Simulation summary

Crystal; Space group; Case; Method; Remark; Result
WMo2S4Te2; Cm; -1% uniaxial strain along [010]; r²SCAN+D3(BJ); -; "strain energy per atom 1.184 meV per atom; σ (uniaxial, tension positive) -1.878 GPa"
AlGaN₂; P4/mmm; uniaxial [100] strain of +3%, laterally clamped; r²SCAN; -; "strain energy per atom 13.38 meV per atom; σ (uniaxial, tension positive) 15.74 GPa"
InLaSi₂; P-3m1; (11-20)-plane biaxial strain: -1.5%; PET-OMAD-S (machine-learned potential); -; "strain energy per atom 2.905 meV per atom; average in-plane stress (tensile positive) -1.379 GPa"
PtS₆Se₂Sn₃; P3m1; uniaxially strained by -2.4% along [11-20]; PET-OMat-S+D3(BJ) (machine-learned potential); -; "strain energy per atom 4.801 meV per atom; σ (uniaxial, tension positive) -2.940 GPa"
F₆SbTl; R-3m; shear strain of +1.5% between the [1-100] and [11-20] directions; GGA-PBEsol; -; "strain energy per atom -0.931 meV per atom; shear stress τ 0.081 GPa"
ScAlN2; R3m; +3% uniaxial strain along [0001]; PET-MAD-S 1.6 (machine-learned potential); -; "strain energy per atom 10.30 meV per atom; σ (uniaxial, tension positive) 9.034 GPa"
Ag₂GeHgSe₂Te₂; Fmm2; uniaxially strained by +3% along [100]; r²SCAN+D3(BJ)-ATM; -; "strain energy per atom 2.247 meV per atom; σ (uniaxial, tension positive) 0.793 GPa"
Cs2AgAs; Cmcm; +1.5% biaxial strain in the (001) plane; r²SCAN; -; "strain energy per atom 1.608 meV per atom; average in-plane stress (tensile positive) 0.452 GPa"
hexagonal-diamond Ge; P63/mmc; +2.4% biaxial strain in the (0001) plane; GGA-PBEsol; -; "strain energy per atom 12.34 meV per atom; average in-plane stress (tensile positive) 3.486 GPa"
Mg₂Pb₃S₅; R-3m; uniaxially strained by +1% along [1-100]; MACE-MPA-0 (machine-learned potential); -; "strain energy per atom 0.388 meV per atom; σ (uniaxial, tension positive) 0.534 GPa"
Ca₃F₂Sn; Cmcm; (001)-plane biaxial strain: -0.8%; WC; -; "strain energy per atom 0.728 meV per atom; average in-plane stress (tensile positive) -0.649 GPa"
GaO₄Ta; Cmmm; uniaxially strained by +2% along [010]; LDA; -; "strain energy per atom 3.181 meV per atom; σ (uniaxial, tension positive) 4.627 GPa"
AlSb; P6₃/mmc; biaxially strained by +2% in the (0001) plane, cell otherwise fixed; HSEsol; doubtful; strain energy per atom 9.151 meV per atom
S₃Sn₂Te; P-3m1; (0001)-plane biaxial strain: -0.5%; r²SCAN+rVV10+SOC; -; "strain energy per atom 0.553 meV per atom; average in-plane stress (tensile positive) -0.687 GPa"
ScInS2; R3m; -3.6% biaxial strain in the (0001) plane; BLYP; -; "strain energy per atom 21.14 meV per atom; average in-plane stress (tensile positive) -3.986 GPa"
BC8 Si; -; uniaxially strained by +3% along [001]; r²SCANh; -; "strain energy per atom 9.261 meV per atom; σ (uniaxial, tension positive) 5.558 GPa"
InGaO3; Cmc21; -0.75% uniaxial strain along [100]; rVV10; -; "strain energy per atom 0.402 meV per atom; σ (uniaxial, tension positive) -1.336 GPa"
Hg₂MgS₃; Cc; uniaxially strained by +3.6% along [010]; MACE-MPA-0 (machine-learned potential); -; "strain energy per atom 4.792 meV per atom; σ (uniaxial, tension positive) 1.661 GPa"
4H-SZn; P6₃mc; shear strain of +4.5% between the [1-100] and [11-20] directions; GGA-PBEsol; -; "strain energy per atom 4.090 meV per atom; shear stress τ 1.515 GPa"
zinc-blende BeTe; -; uniaxially strained by -0.75% along [001]; GGA-PBEsol; -; "strain energy per atom 0.349 meV per atom; σ (uniaxial, tension positive) -0.581 GPa"
K₂Na₂Te₄Ti; C222; biaxially strained by +2% in the (100) plane, cell otherwise fixed; r²SCAN; -; "strain energy per atom 1.628 meV per atom; average in-plane stress (tensile positive) 0.309 GPa"
AgSbSn; F-43m; uniaxially strained by +2.25% along [001]; GGA-PBEsol; -; "strain energy per atom 1.554 meV per atom; σ (uniaxial, tension positive) 1.109 GPa"
c-N₄Zr₃; I-43d; (001)-plane biaxial strain: +2%; r²SCAN; -; "strain energy per atom 9.693 meV per atom; average in-plane stress (tensile positive) 6.364 GPa"
KRbMg3GeP4; P2; +2.4% uniaxial strain along [001], other dimensions held; r²SCAN; -; "strain energy per atom 1.580 meV per atom; σ (uniaxial, tension positive) 0.810 GPa"